| formula | case | functional | shortest nonbonded distance from H of the adsorbed species to Pt of the substrate surface [Å] | largest Δr(F–H) upon adsorption [Å] |
|---|---|---|---|---|
| HF on clean Pt(111) | coverage 0.94 per nm², intact | r2SCAN+rVV10 | 2.60 | 0.014 |